DFT results

- Ca$_{2}$Zr$_{3}$O$_{8}$ in C2/m, no. 12: rigid-ion Morse (force field) bulk elastic modulus 116 GPa
- Hf$_{2}$Ti$_{2}$SSe$_{7}$ in P3m1, no. 156: rVV10 bulk elastic modulus 37 GPa
- Mo$_{3}$MnGa$_{2}$C$_{2}$ in P3m1, no. 156: PET-OMat-S (machine-learned potential) bulk elastic modulus 163 GPa
- Cs2Pb2I3Br3 in Pmc21: PET-MAD-S 1.6 (machine-learned potential) bulk elastic modulus 14 GPa
- TiP2S6 in R3: PET-MAD-S 1.6+D3(BJ) (machine-learned potential) bulk elastic modulus 23 GPa
- Zn$_{3}$Se$_{2}$Te in I$\bar{4}$m2, no. 119: Stillinger-Weber (force field) bulk elastic modulus 74 GPa
- Mg$_{6}$SSe$_{5}$ in C2/m, no. 12: GGA-PBEsol bulk elastic modulus 67 GPa
- PdIn2 in Fm-3m: MACE-MPA-0 (machine-learned potential) bulk elastic modulus 67 GPa
- BaSrMg10Ni4 in C2/m: PET-OMat-S (machine-learned potential) bulk elastic modulus 40 GPa
- LaY$_{3}$Ni$_{4}$O$_{10}$ in Pm, no. 6: GGA-PBEsol bulk elastic modulus 163 GPa
- YNiAl$_{2}$ in Cmmm, no. 65: GGA-PBEsol bulk elastic modulus 97 GPa
- Ca$_{2}$Sc$_{2}$AlSe$_{6}$ in C2/m, no. 12: PET-MAD-S 1.6 (machine-learned potential) bulk elastic modulus 50 GPa
- V2W in C2/m: r²SCAN bulk elastic modulus 234 GPa
- AuAgCu$_{2}$ in Pmmm, no. 47: EAM (force field) bulk elastic modulus 121 GPa
- MnPdGa2 in P4/mmm: PET-OMat-S (machine-learned potential) bulk elastic modulus 127 GPa
- Ru$_{4}$NiAl$_{4}$Ge in Cm, no. 8: PET-OMat-S (machine-learned potential) bulk elastic modulus 194 GPa
- PtNiZn$_{3}$ in C2/c, no. 15: MACE-MPA-0 (machine-learned potential) bulk elastic modulus 137 GPa
- Hf$_{2}$TiRu$_{4}$Al in Pmmm, no. 47: r²SCAN bulk elastic modulus 217 GPa
- CuHg2GaTe2S2 in C2: SevenNet-0 (machine-learned potential) bulk elastic modulus 44 GPa
- CaTaNbRu$_{3}$ in I4/mmm, no. 139: r²SCAN bulk elastic modulus 142 GPa
- Fe$_{2}$Rh$_{2}$Pt$_{5}$ in Fmmm, no. 69: PET-OMat-S (machine-learned potential) bulk elastic modulus 82 GPa
- HfZr$_{3}$Nb in P$\bar{1}$, no. 2: SevenNet-l3i5 (machine-learned potential) bulk elastic modulus 92 GPa
- Mg2ZnS2Se in Cmc21: GGA-PBEsol bulk elastic modulus 60 GPa
- PtNi$_{2}$Ge$_{4}$ in R$\bar{3}$m, no. 166: PET-OMat-S (machine-learned potential) bulk elastic modulus 124 GPa
- AgAlSSe in Cc, no. 9: PET-OMat-S (machine-learned potential) bulk elastic modulus 57 GPa
- Ti$_{2}$TaNbAl$_{12}$ in P4/mmm, no. 123: GGA-PBEsol bulk elastic modulus 123 GPa
- Ca$_{2}$Pt$_{3}$InAl$_{4}$ in P$\bar{4}$m2, no. 115: PET-OMat-S (machine-learned potential) bulk elastic modulus 89 GPa
- Zr$_{2}$Si$_{2}$TeSe in P4mm, no. 99: GGA-PBEsol bulk elastic modulus 87 GPa
- Ga$_{4}$PSb$_{3}$ in P$\bar{4}$3m, no. 215: GGA-PBEsol bulk elastic modulus 58 GPa
- TaW$_{5}$Pt$_{2}$ in P$\bar{4}$m2, no. 115: PET-OMAD-S (machine-learned potential) bulk elastic modulus 286 GPa
- ZrNiCuAl in P$\bar{6}$m2, no. 187: GGA-PBEsol bulk elastic modulus 151 GPa
- Ba2CuZn in Amm2: MACE-MPA-0 (machine-learned potential) bulk elastic modulus 16 GPa